Simulation summary

1. the gas-phase dissociative electron attachment e⁻ + SiOFBr → SiOF + Br⁻: CCSD(T)//ωB97X-D3(BJ) (remark: not checked against measurements) thermochemical threshold energy at 0 K 0.40 eV